According to HSE06 hybrid DFT, Hg2TeSe in Pmn21 has a calculated band gap of 1.08 eV.
According to HSE06 hybrid DFT, BaSrZrTiN₄ in No. 99 has a calculated band gap of 1.86 eV.